the gas-phase reaction CoCp(CO)2 + SiF(OSiH3)3 → CoF(CO)2 + Si(OSiH3)3(cyclo[CHCHCHCHCH]) (second reactant: a molecular model of a fluoride; surface modeled: silica) was studied in r2SCAN-D4//ωB97X-D3(BJ) (remark: not checked against measurements; another of the model's groups binds in the highest saddle, which may lie too low), where its relative enthalpy ΔH of the singlet TS in step 1 of 2 at 298 K (separated reactants as zero) equals 197.8 kJ mol⁻¹.
Within r2SCAN + T-matrix and Boltzmann transport, a P(i) center in aluminum nitride (AlN) (direction-averaged, q = +5, n_def = 1e20 cm⁻³, carrier-phonon scattering not included) (remark: this method missed its lab check on dopants that give free carriers; the defect's scattering is probably a little low; its structure depends on the supercell's size) is found to have a κL (300 K, massless defect, IFC perturbation only) of 135 W/(m K).
the splitting of surface-bound CH3CH2I into surface-bound CH3CHI and H on the iridium (111) surface already carrying 1.9 cyclopentadienyl ligands per square nanometer (cell cross-section 1.61 nm^2) was studied in harmonic transition-state theory on optB88-vdW//rev-vdW-DF2 (remark: the same calculation in rev-vdW-DF2 missed its lab check on clean surfaces' barriers; the layer has a lower arrangement that the search missed; further bonds break past the saddle), where its log₁₀ of the forward rate constant kf (s⁻¹) at 200 °C equals 1.1, its log₁₀ of the forward rate constant kf (s⁻¹) at 300 °C equals 3.0, its log₁₀ of the forward rate constant kf (s⁻¹) at 400 °C equals 4.3 and its 300 °C reverse rate constant per site at unit coverages, log10(k/s⁻¹) equals 2.4.
An N atom (bonded to H, N and C) of intact adsorbed benzotriazole on clean Ge(100)-p(2×2) surface with asymmetric dimers (areal coverage of 0.78 per square nanometer) was studied in r2SCAN on r2SCAN+rVV10 geometries, where its ground-state q_Bader(N) equals -0.85 e.
A Ga(i) center in nickel disilicide (NiSi2) (Fm-3m) was studied in r2SCAN (remark: not checked against measurements; it pushes an atom of Si off its site), where its solution energy of Ga relative to bulk Ga equals 4.30 eV.
the gas-phase abstraction Ni(Me-amd)2 + H → Ni(CH3NC(CH3)NCH2)(Me-amd) + H2 (Me-amd: N,N'-dimethylacetamidinate) was studied in ωB97X-D3(BJ), where its d(H–H) of the new bond in the second product equals 0.76 Å and its Mayer BO (new H-H bond, product 2) equals 1.00.
Within r2SCAN, an O atom (bonded to 4 Zn; 3.47 Å from the defect) at interstitial H (charge -1; as a hydroxyl; nearest metals Zn at 2.3 Å, Zn at 2.3 Å, Zn at 2.4 Å, Zn at 2.4 Å and Zn at 2.5 Å) in amorphous Ga-Zn oxide (Ga:Zn = 1:5) (remark: not checked against measurements; a learned potential made the glass; it may ionize in a larger cell; metals trap two of the electrons, and in HSE06 such forms are almost never as stable as charge +1; includes a lasting rearrangement of the glass; without the cell's charged background, about 0.2 eV higher per unit of positive charge; with the core hole its sign may differ) is found to have an O 1s binding energy shift without final-state effects, relative to the O average in the defect-free film of 0.00 eV and a defect-induced initial-state shift in the O 1s binding energy of the same atom of -0.38 eV.
Within r2SCAN, the Si(Ga)–N(O) center in IGZO (InGaZnO4) (P2/m) (cations ordered, O site, first shell of 2 Ga + 2 Zn with mean distance 2.03 Å, m_tot = 0 μB at q = +2 and 1 μB at q = +1, metastable (not lowest-energy) state at q = +2) (remark: one charge would lose its carrier to a band; one vibration describes it poorly; such values missed their lab check) is found to have an energy of the effective phonon mode at charge +2, 1D configuration coordinate for the +2/+1 transition of 32 meV and an energy of the effective phonon mode at charge +1, 1D configuration coordinate for the +2/+1 transition of 29 meV.
Within PBEsol on HSE06 geometries, the Ni(i)–In(Si) center in silicon (Si) (charge 0, spin 1/2, about Cs symmetry, nucleus: Ni with 5 Si at 2.27 to 2.37 Å and 1 In at 2.53 Å, part of the defect and with the most spin) (remark: transition-metal guests' couplings missed their lab check; much of the isotropic part may be the PAW potential's error; the orbital term is left out, and may be large) is found to have a ⁶¹Ni isotropic hyperfine coupling constant a_iso of 21.2 MHz.
Within HSE06, the N(i)–Sc(Ga) center in gallium nitride (GaN) (charge +1, spin 1, about Cs symmetry, nucleus: Ga with 4 N at 1.90 to 1.98 Å, 2.71 Å from the atom with the most spin, mean of 2 alike) (remark: the isotropic part lacks core polarization) is found to have a ⁶⁹Ga principal hyperfine coupling constant (smallest in magnitude) of 43.7 MHz, a ⁶⁹Ga principal hyperfine coupling constant (second largest in magnitude) of 43.9 MHz and a ⁶⁹Ga A-tensor eigenvalue of largest magnitude of 78.6 MHz.
Within r2SCAN+rVV10, a free-standing (001) film of 6 cation layers cut from α-PbO2-type (Pbcn) TiO2 (indexed on a 4.5 × 5.5 × 4.9 Å cell, 2×1 cell, with 5 H2O taken up on each face per 50 Å² cell) (remark: not checked against measurements; some molecules are loosely bound and turn easily; sensitive to the arrangement of H) is found to have an absolute vacuum-level difference between the two surfaces of 0.01 eV and an ionisation energy minus that of the adsorbate-free film (taken from the bulk valence band edge, mean of both sides) of -0.74 eV.
H_i near SiO2 on polar-face 4H-SiC (model 3) (2.0 Å into the amorphous SiO2 from interface 2, the C face, (000-1), of 4H-SiC against SiO2, bonded to 1 C at charge +1, bonded to 1 C at charge -1, Fermi level at the VBM of 4H-SiC, against H2 molecules) was studied in HSE06 (remark: one site in one model; includes a wider rearrangement of the stack; its rebonding leaves an atom further out short of a bond; the H stays a proton, with its electrons on the stack's own atoms; not checked against measurements), where its formation energy for a defect charge of 0 equals 0.96 eV.
the gas-phase ligand exchange WO2(CH3)Cl + Al(CH3)3 → WO2(CH3)2 + Al(CH3)2Cl was studied in ωB97M-V//ωB97X-D3(BJ) (remark: not checked against measurements; the saddle lies below the separated products), where its ΔH‡(298 K) relative to separated reactants on the singlet surface equals -57.2 kJ mol⁻¹.
Within a mean-field microkinetic model on optB88-vdW//rev-vdW-DF2 (worse than guessing on published processes), thermal ALD of TiSi2 on Si/Ti-terminated C54-TiSi2(131) (axes a < b < c) from TiCpCl3, then SiH3N(CH3)2 (doses: 10 Pa for 2 s then 100 Pa for 10 s, with 5 s purges) (remark: this model missed its lab check; the model has no sink for the precursor's carbon, so any that stays limits growth; saturation is unsure, as dense layers rebuild the surface; no growth of TiSi2, with solid SiC favoured; that may be false, as this functional puts deposition too far uphill) is found to have a net growth per cycle (GPC) of Si at 100 °C of 0.00 atoms/nm², a net growth per cycle (GPC) of Ti at 100 °C of 0.00 atoms/nm², a net growth per cycle (GPC) of Si at 300 °C of 0.00 atoms/nm², a net growth per cycle (GPC) of Ti at 300 °C of 0.00 atoms/nm², a net growth per cycle (GPC) of Si at 400 °C of 0.00 atoms/nm² and a net growth per cycle (GPC) of Ti at 400 °C of 0.00 atoms/nm².
calcium and germanium co-doped AlN, hexagonal BN-like polymorph with planarity enforced, 16.7% and 16.7% of cation sites respectively (zero stress, one Al32Ca8Ge8N48 special quasirandom structure (SQS)) was studied in PBEsol (remark: not checked against measurements), where its energy relative to the wurtzite phase equals 249.2 meV per formula unit.
The recoil ejection of F from the surface of initially clean Al(111) surface with F at a coverage of 10.9 × 10¹⁴ cm⁻² (PKA: outermost F with 1 F–Al bond to the surface, direction: outward normal, cell: 0.83 nm², temperature: 0 K) was studied in r2SCAN molecular dynamics (remark: this method missed its lab check on differences between elements' cohesive energies; from the kinematics of one elastic head-on hit from behind, so not a sputtering threshold), where its kinematic minimum of the He ion energy for producing the threshold recoil equals 14.9 eV, its kinematic minimum of the Ne ion energy for producing the threshold recoil equals 8.56 eV, its kinematic minimum of the Ar ion energy for producing the threshold recoil equals 9.79 eV, its kinematic minimum of the Kr ion energy for producing the threshold recoil equals 14.2 eV, its kinematic minimum of the Xe ion energy for producing the threshold recoil equals 19.4 eV and its electron energy Ee required to produce the threshold recoil in a head-on elastic collision equals 69.3 keV.
The recoil ejection of SiF2(NH2)(NH3) from the surface of reconstructed amorphous Si3N4 with NH2 and NH, plus 6.9 HF per nm² (kick along the outward normal to the group fragment of 1 Si, 2 F, 2 N and 5 H as a whole, which has 1 Si-N bond to the surface and whose Si lies 1.24 Å below the highest atom, 1.16 nm² cell at 0 K, one trajectory after a recoil of 7.98 eV, the departing fragment being the kicked atoms with any ligands that hung on them, less any that have broken away) was studied in r2SCAN molecular dynamics (remark: may be off, as the trajectory didn't conserve energy well; a learned potential made the glass), where its E⊥ of the departing fragment at 13.3 fs equals 6.52 eV, its E⊥ of the departing fragment at 29.8 fs equals 4.26 eV, its E⊥ of the departing fragment at 49.3 fs equals 2.31 eV, its E⊥ of the departing fragment at 79.3 fs equals 0.67 eV, its E⊥ of the departing fragment at 147.06 fs equals 0.16 eV and its E⊥ of the departing fragment at 243.02 fs equals 0.07 eV.
Within LAK ΔSCF on r2SCAN geometries, an In atom (neighbours O at 2.10, 2.12, 2.13, 2.19, 2.22 and 2.45 Å; nearest metal Ga at 3.02 Å) in amorphous In-Ga oxide (In:Ga = 1:1) (defect-free, quenched sample 5) (remark: not checked against measurements; a learned potential made the glass) is found to have an In 3d binding energy relative to the average for indium in the defect-free film of -0.02 eV.
Within r2SCAN + harmonic transition-state theory, V_O defect in the interface region of a-La2O3 on a-HfO2 (0.5 Å into the amorphous HfO2 from interface 1, total charge +1, reaction: H in the O vacancy → the vacancy + H on a nearby anion) (remark: one path at one site in one model; only H's modes are counted, with one too many at the saddle; no tunnelling; not checked against measurements) is found to have a forward H/D kinetic isotope effect at 125 °C of 0.5 and a forward H/D kinetic isotope effect at 400 °C of 0.7.
gas-phase HCl activation by Ru(PF3)4 through oxidative addition to yield RuHCl(PF3)4 was studied in transition-state theory with Eckart tunneling on PW6B95-D3(BJ)//ωB97X-D3(BJ) (remark: the same calculation in ωB97M-V missed its lab check on rates; overstated, as the saddle lies below the reactants; may be far slower at low pressure), where its log10 of the bimolecular rate constant in cm³/(molecule·s) at 100 °C (high-pressure limit) equals -9.6, its log10 of the bimolecular rate constant in cm³/(molecule·s) at 200 °C (high-pressure limit) equals -10.1, its log10 of the bimolecular rate constant in cm³/(molecule·s) at 300 °C (high-pressure limit) equals -10.6 and its log10 of the bimolecular rate constant in cm³/(molecule·s) at 400 °C (high-pressure limit) equals -11.0.
the reactant complex of the gas-phase silylation WH2Cp2 + Si2Cl6 → WH(SiCl3)Cp2 + SiHCl3 (S = 0) was studied in PBE0-D3(BJ)//ωB97X-D3(BJ) (remark: not checked against measurements), where its enthalpy change from the free reactants at 298 K equals -22.0 kJ mol⁻¹.
B on Zr's site in amorphous Zr41Si11N48 (mean over sites) was studied in RPBE on r2SCAN geometries (remark: not checked against measurements; a learned potential made the glass; some hops don't start from their lowest state; sites were chosen for an easy hop of the host's atom), where its Em into a neighbouring V_Zr equals 1.17 eV.
Within r2SCAN, Mg on Al's site at the Al core of the 90° Shockley partial in AlAs (F-43m) (Burgers vector 1/6⟨112⟩, line along ⟨110⟩, glide plane (111), core structure: glide set, with the double-period reconstruction, one defect per 16.1 Å of line) (remark: this method missed its lab check in Si; includes the potential of a charged line, which depends on the cell) is found to have a defect–dislocation interaction energy at EF = Eg/2 above the VBM, attraction counted as positive, charge +1 at the core and -1 in bulk of 0.64 eV and a defect–dislocation binding energy for q = -1, positive for attraction of 0.13 eV.
Ag on Ti's site in tetragonal SrTiO3 (I4/mcm) (net spin 1 μB at charge 0 and 2 μB at charge -1) was studied in r2SCAN + one-dimensional multiphonon theory with HSE06 coupling (remark: one charge is never the lowest (negative U); depends on the cell's size; may include a distortion of the host itself; depends on where the coupling is taken; such values missed their lab check badly, and real capture can be far faster), where its direct multiphonon electron capture cross-section at 300 K, charge state 0 equals 4.5e-18 cm².